* NpInCl₅ (C2/c, monoclinic): r²SCAN+U nearest-neighbour Np–Cl distance 2.56 Å, nearest-neighbour In–Cl distance 3.10 Å